First-principles data

- CrH2Cl6 in C2/c, No. 15: r2SCAN+U+rVV10 cell volume per atom 21 Å³ per atom
- Au7In2Ga2 in C2/m: r2SCAN resistivity × MFP, worst axis 23.3 ×10⁻¹⁶ Ω m²
- Li3Gd(BO3)2 in P21/c, No. 14: r2SCAN modulus of rigidity (G) 43.3 GPa, Young modulus 111 GPa, Poisson ratio 0.28, theoretical density 3.92 g cm⁻³, bulk modulus −V(∂P/∂V) 84.6 GPa, elastic anisotropy (universal index) 0.38
- FeCo2Ni in I-4m2, No. 119: r2SCAN resistivity × MFP, worst axis 8.76 ×10⁻¹⁶ Ω m², current spin polarisation P 53 %